compound & system & theory & remark & result \\
\hline
reaction MoCp(CO)2(NO)* + O* → Mo(CO)2(NO)* + cyclo[CH(O)CHCHCHCH]* on Mo(110) precovered with 11.4 O per nm² & lateral cell area: 1.75 nm² & harmonic transition-state theory on optB88-vdW//rev-vdW-DF2 & the same calculation in rev-vdW-DF2 missed its lab check on clean surfaces' barriers; the layer rearranges into a higher form than its reference, and a lower one may exist; the layer rearranges into a lower form than its reference; the layer has a lower arrangement that the search missed; the path's real top is probably higher; only an estimate, as no saddle converged; may be too fast, as any rise to the separated fragments isn't counted & log10 of the forward rate constant in s⁻¹ (200 °C, per site at unit coverages) -28.1; log10 of the forward rate constant in s⁻¹ (300 °C, per site at unit coverages) -20.7; log10 of the forward rate constant in s⁻¹ (400 °C, per site at unit coverages) -15.5 \\
reaction Rh(C2H4)2(acac)* + O* → Rh(C2H4)2* + CH3C(O)2CHC(CH3)O* on Rh(211) precovered with 7.9 O per nm² & 1.78 nm² cell, acac: acetylacetonate & harmonic transition-state theory on rev-vdW-DF2 & this method missed its lab check on clean surfaces' barriers; the surface itself rearranges; the layer rearranges into a higher form than its reference, and a lower one may exist; the barrier may be too high, as the path starts above the reactants' lowest state; only an estimate, as no saddle converged; may be too fast, as any rise to the separated fragments isn't counted & log10 of the forward rate constant in s⁻¹ (200 °C, per site at unit coverages) -17.9; log10 of the forward rate constant in s⁻¹ (300 °C, per site at unit coverages) -12.5; log10 of the forward rate constant in s⁻¹ (400 °C, per site at unit coverages) -8.7 \\
reaction Ir(MeCp)(chd)* → Ir(MeCp)* + chd* on Ir(111) precovered with 5.6 NH per nm² & 1.61 nm² cell, chd: 1,3-cyclohexadiene & harmonic transition-state theory on rev-vdW-DF2 & this method missed its lab check on clean surfaces' barriers; the layer has a lower arrangement that the search missed; the search may have missed a lower arrangement of the layer; a lower path, on which other bonds change too, may exist; DFT didn't follow the whole path; may be too fast, as any rise to the separated fragments isn't counted & log10 of the forward rate constant in s⁻¹ (200 °C) -6.3; log10 of the forward rate constant in s⁻¹ (300 °C) -2.8; log10 of the forward rate constant in s⁻¹ (400 °C) -0.3; log10 of the reaction probability per collision from the gas (300 °C, if the layer doesn't block it) -12.5 \\
reaction AlH3(N(CH3)3)* → AlH3* + N(CH3)3* on Al-terminated θ-CuAl2(001) precovered with 0.5 iPr-amd per nm² & 1.83 nm² cell, iPr-amd: N,N'-diisopropylacetamidinate & harmonic transition-state theory on RPBE//rev-vdW-DF2 & only an estimate, as no saddle converged; may be too fast, as any rise to the separated fragments isn't counted & log10 of the forward rate constant in s⁻¹ (200 °C) 5.9; log10 of the forward rate constant in s⁻¹ (300 °C) 7.2; log10 of the forward rate constant in s⁻¹ (400 °C) 8.1; log10 of the reaction probability per collision from the gas (300 °C, if the layer doesn't block it) -3.5 \\